Simulation summary

rev-vdW-DF2 on r²SCAN+rVV10 geometries run on amorphous SiO2 of ordinary density, built by bond switching, one CO molecule, at one cell's lowest site, centred 3.26 Å from the nearest atom of the undisturbed glass, closest contact C to O 3.13 Å (remark: not checked against measurements; the glass is a bond-switching model) finished: solution energy E_sol (gas-phase reference, negative = bound) = -0.31 eV
RPBE on rescaled r²SCAN geometries run on ruthenium monosilicide [Pm-3m], C_i, lowest-energy site, C coordinated by 2 Si and 4 Ru, C from CH4 with H2 as by-product (remark: not checked against measurements) finished: heat of solution without zero-point correction = 4.72 eV, E_sol incl. r2SCAN ZPE = 4.20 eV
RPBE on r²SCAN geometries run on tungsten disilicide [I4/mmm], In_W (remark: not checked against measurements; may not be converged with the cell's size) finished: defect formation energy of dissolved In, chemical potentials fixed by bulk In and bulk W = 5.22 eV
r²SCAN+rVV10 on r²SCAN geometries run on one excess Tl atom in hydrogenated a-SiCN at 39 at.% H, net charge +3, Fermi energy at midgap, cell average over ground-state sites (remark: not checked against measurements; the glass is a bond-switching model) finished: formation energy with μ_Tl = E(bulk Tl) = 5.87 eV, solution energy relative to a free thallium atom = 3.52 eV